Simulation summary

formula; space group; system; functional; average DOS within approximately ±0.4 eV of the Fermi level [states/eV per atom]
HfTi5C3; C2/m; Mo substituting for Hf, 1 in 4; hybrid DFT (HSE06); 0.420